Simulation summary

1. calcium metaborate [Cccm]: rev-vdW-DF2 calculated minimum vertical band gap 5.429 eV